Calculated properties

## amorphous SiO2 with 1.4 free OH groups per nm², one impact of a neutral 50 eV Ar atom, incident along the normal, aimed at a point 0.1 Å from the highest Si atom, on a line that passes 1.28 Å from O at the top and 1.96 Å from H 0.1 Å above the top, slab at 0 K, depths below the host's highest atom, negative above it
r2SCAN molecular dynamics results
remark: one trajectory, not a mean; a learned potential made the glass
potential energy change at 0.8 fs: -0.02 eV
potential energy change at 5 fs: 0.13 eV
potential energy change at 9.2 fs: 1.43 eV
potential energy change at 13.6 fs: 6.82 eV
potential energy change at 18.4 fs: 17.40 eV
potential energy change at 20.9 fs: 24.08 eV

## the reaction ScCl3* → ScCl2* + Cl* on Al/Sc-terminated Al3Sc(111) precovered with 8.6 CH3 per nm², 1.16 nm² cell
harmonic transition-state theory on optB88-vdW//rev-vdW-DF2 results
remark: the same calculation in rev-vdW-DF2 missed its lab check on clean surfaces' barriers; the layer rearranges into a higher form than its reference, and a lower one may exist; only an estimate, as no saddle converged; may be too fast, as any rise to the separated fragments isn't counted
log10(kf/s⁻¹) at 200 °C: -6.9
log10(kf/s⁻¹) at 300 °C: -3.6
log10(kf/s⁻¹) at 400 °C: -1.3

## bare RuAl(110), ordered monolayer of the carboxylic acid C5H10O2 (R-COOH → RCOO* + ½ H2, R = butyl), 5.32 molecules per nm², 2 per cell
rev-vdW-DF2 results
remark: this kind of calculation missed its lab check; r2SCAN+rVV10's magnetism here may be an artefact; such tilts were far too large
average tilt of the tails away from the perpendicular to the surface: 38 deg

## clean 2×1-reconstructed Si0.5Ge0.5(001) surface, band of the Si-H stretch of SiH3 bonded to Si (the higher in wavenumber of 2 such; 2 modes per cell) at the reacting site after the step Si2H6(g) → Si2H5* + H* (at the two atoms of one dimer (bare Si and bare Si)), 2.5 nm² cell
rev-vdW-DF2 results
remark: not checked against measurements; the product may have lower forms
IR intensity per cell with the field normal to the surface: 49 km/mol

## amorphous Ga-Zn oxide (Ga:Zn = 5:1), O atom (bonded to 2 Ga and 1 Zn; 3.29 Å from the defect) at interstitial H (charge -1; as a hydroxyl; nearest metals Ga at 2.5 Å, Ga at 2.8 Å, Ga at 2.8 Å, Ga at 2.8 Å and Zn at 3.2 Å)
r2SCAN results
remark: such values missed their lab check; a learned potential made the glass; metals trap two of the electrons
¹⁷O NMR quadrupolar coupling parameter C_Q: 5.78 MHz
asymmetry parameter η of the electric field gradient tensor: 0.52

## fluorinated m-HfO2(-111) slab with 18.3 F atoms per nm² of surface, surface F atom (bonded to Hf; 0.5 Å below the adsorbate-free surface's top heavy atom) beside intact adsorbed PH3, coverage 0.76 per nm²
r2SCAN ΔSCF on r2SCAN+rVV10 geometries results
remark: its lab check passed, but had no case like this; the surface is metastable, as it has a lower form; a bond of the surface opens
F 1s binding energy (referenced to the vacuum level of the adsorbate-free surface, calibrated to one measured line): 691.19 eV

## carbon (Fd-3m), (B_C–V_C) defect complex, net spin 0 μB at charge +1 and 1 μB at charge 0
HSE06 + one-dimensional multiphonon theory results
remark: other routes probably dominate; such values missed their lab check badly, and real capture can be far faster
direct NMP hole capture cross section, 300 K, charge state 0: 1.4e-19 cm²
direct NMP hole capture cross section, 150 K, charge state 0: 1.6e-19 cm²
direct NMP hole capture cross section, 450 K, charge state 0: 1.9e-19 cm²
hole capture coefficient Cp at 300 K by direct multiphonon capture, initial charge state 0: 2.1e-12 cm³/s
Ea of the hole-capture cross-section σp(T) around 300 K (initial charge state q = 0): 0.01 eV

## (001) silicon with ZrO2 over an interlayer of SiO2, O atom (bonded to 2 Si at 1.64 to 1.67 Å with an angle of 141°; 3.4 Å from the defect's centre; 1.0 Å into the amorphous SiO2 from the Si/SiO2 interface at the channel's upper face) at a Si dangling bond (backed by three Si) (charge 0; spin moment 1 μB; 0.6 Å into the Si from the Si/SiO2 interface at the channel's upper face) in a stack
HSE06 ΔSCF results
remark: atoms' shifts narrowly missed their lab check; one small model of the interface; the mean of any spin-split line
O 1s CLS vs. the average BE in the interior of the defect-free a-SiO2 layer atop the channel: -0.64 eV

## *Ir(CH2CH) → *Ir + *CH2CH on Ir(100)
rev-vdW-DF2 results
length of the breaking Ir-C bond in the transition state: 2.46 angstrom
TS imaginary mode frequency with a frozen slab (absolute value): 237 1/cm
total net Bader charge of the adsorbed species in the TS geometry: -0.31 e
ΔZPE‡ (forward): -0.09 eV

## decomposition of surface-bound BHCl to surface-bound BCl and hydrogen adatom on Rh(100)
optB88-vdW//rev-vdW-DF2 results
remark: the same calculation in rev-vdW-DF2 missed its lab check; the saddle is mainly another motion than the bond's breaking
reaction barrier measured from the adsorbed reactant: 0.19 eV

## ordinary Si-Si bond with an additional hydrogen atom close to the interface between SiO2 and Si0.75Ge0.25(001) coherently strained to Si, 1.5 Å into the Si0.75Ge0.25 from interface 1
r2SCAN results
remark: one site in one model; the passivant doesn't stay bonded at the defect; the defect moves or rebonds away from this site; this method missed its lab check
r(Ge-H) at charge 0: 1.588 angstrom
ν̃_harm(Ge-H), charge state 0: 1581 1/cm
harmonic Ge-D bond-stretching wavenumber, charge state q = 0: 1126 1/cm

## gas-phase insertion reaction of SiF2 with NiCl2 giving Ni(SiClF2)Cl
CCSD(T)//ωB97X-D3(BJ) results
remark: the same calculation in ωB97M-V missed its lab check on transition metals' reaction enthalpies; a large T1 diagnostic; the bond is only partly broken in the product
enthalpy of reaction at 298 K: -158.3 kJ mol⁻¹

## amorphous indium gallium zinc oxide with an atomic ratio of In:Ga:Zn = 2:3:1, In atom (bonded to 6 O; 3.89 Å from the defect) at an O vacancy holding one H (charge +1; as H on metal; the missing O was bonded to 1 In, 2 Ga and 1 Zn; nearest metals Ga at 1.8 Å, Zn at 2.2 Å, In at 2.4 Å, Ga at 3.1 Å and Zn at 3.5 Å)
HSE06 on r2SCAN geometries results
remark: such values missed their lab check, which had only other elements; a learned potential made the glass; includes a lasting rearrangement of the glass
C_Q (e²qQ/h) of ¹¹⁵In: 220 MHz

## gas-phase ligand exchange SiH3N(CH3)2 + Si(CH3)3(N(CH3)2) → SiH2(N(CH3)2)2 + SiH(CH3)3
ωB97X-D3(BJ) results
d(Si-H) for the reacting bond of reactant 1: 1.49 angstrom
Mayer's bond order for the reacting silicon-hydrogen bond in the first-listed reactant: 0.95
Si Hirshfeld charge (first reactant): 0.34 e
second reactant's reacting Si–N bond length: 1.74 angstrom
Si–N Mayer bond order in the second reactant (reacting bond): 1.07
Hirshfeld partial charge on the Si atom of the second reactant: 0.41 e

## O vacancy near the interface of orthorhombic HfO2(100) on amorphous SiO2, 5.7 Å into the amorphous SiO2 from interface 1, at a site bonded to 2 Si
r2SCAN results
remark: one site in one model; includes a wider rearrangement of the stack; the same calculation in HSE06 missed its lab check
position of the +2/0 level above the valence-band top of orthorhombic HfO2: 1.68 eV

## sapphire (aluminum(III) oxide), (Mg_Al–V_Al) defect complex, in its lowest form at each charge
DD-r2SCAN results
remark: the pair may not be bound; the supercell may bias an open shell's anisotropy; not checked against measurements
lowest of the three principal elastic dipole components, charge -2, Fermi level pinned to the VBM (positive = lattice dilation): 10.2 eV
elastic dipole P_mid (intermediate eigenvalue, positive for outward expansion of the crystal), charge -2, EF = VBM: 18.4 eV
largest principal value of the elastic dipole tensor in charge state -2 with the Fermi level at the VBM (positive for lattice expansion): 22.4 eV

## β-gallium sesquioxide, point defect Sb_Ga, charge +1, spin 1/2, on the Ga site with 6 O at a mean 2.00 Å, about Cs symmetry, nucleus: Sb with 6 O at 2.05 to 2.17 Å, part of the defect and with the most spin
PBEsol on HSE06 geometries results
remark: this charge is never the stable one
e²qQ/h for ¹²¹Sb: -46.3 MHz
N↑ − N↓ in the atom's Voronoi cell: 0.225 electrons

## 4H-SiC(0001) with a monolayer of H (one on each outermost Si atom), etch step (*C)3Si• + C2F6(g) → (*C)3SiF + CF3(CF2)(g) (the dangling bond taking F from C2F6), 0.98 nm² cell
r2SCAN+rVV10 results
remark: not checked against measurements; on the hexagonally stacked one of this polytype's two terraces
binding energy of the reactant to the surface (negative if bound): -0.22 eV
energy of the separated products relative to the separated reactants: -1.32 eV
ΔE_rxn from isolated reactants to adsorbed products (before desorption): -1.56 eV
desorption energy E_des of the volatile product: 0.25 eV

## bare A face of InP(111) reconstructed with 2×2 periodicity, reaction H2S(g) → SH* + H* (dissociative adsorption; SH goes to the In atom and H to the P atom) at two bonded surface atoms (bare In and bare P), 1.80 nm² cell
rev-vdW-DF2//r2SCAN+rVV10 results
remark: not checked against measurements
binding energy before reaction (negative if bound): -0.37 eV
ΔE_rxn from the separated reactants to the product: -0.83 eV

## gas-phase dissociation CoFCl(tmeda) → CoF(tmeda) + Cl, tmeda: tetramethylethylenediamine
PBE0-D3(BJ)//ωB97X-D3(BJ) results
remark: not checked against measurements
energy required to break the bond at T = 0 K: 4.61 eV

## O_i near the SiO2/GaN interfaces (polar faces of GaN), 0.2 Å into the GaN from interface 1, the Ga face, (0001), of GaN against SiO2, bonded to 2 Ga + 1 N at charge +2, bonded to 3 Ga at charge -2
HSE06 results
remark: one site in one model; this method missed its lab check
effective correlation energy U for defect charge q = +1: 0.90 eV
effective correlation energy U for defect charge q = 0: 1.90 eV
effective correlation energy U for defect charge q = -1: -0.32 eV

## SiGe (F-43m) with a substitutional selenium concentration of 1.5×10²¹ cm⁻³ (6.25% of the silicon sublattice), ordered alloy, periodic array of neutral dopants, at the undoped r2SCAN lattice, site symmetry -43m, no spin-orbit coupling
r2SCAN results
remark: not checked against measurements; its carriers are neither clearly free nor bound
CBM-referenced L-valley energy of the dopant-free host: 0.421 eV

## otherwise H-covered Ge(110), band of the bend of GeH bonded to three Ge (2 modes per cell) beside the reacting site before the step SiH4(g) → SiH3* + H* (at two bonded surface atoms (bare Ge and bare Ge)), 1.4 nm² cell
r2SCAN+rVV10 results
remark: not checked against measurements
IR intensity per cell with the field normal to the surface: 1.5 km/mol

## iridium monosilicide (Pnma), Cr diffusing by the vacancy mechanism, on Ir's site, paired with a vacancy of Ir, axes b < a < c
r2SCAN results
remark: not checked against measurements
solute–vacancy binding energy (positive = attractive): 0.18 eV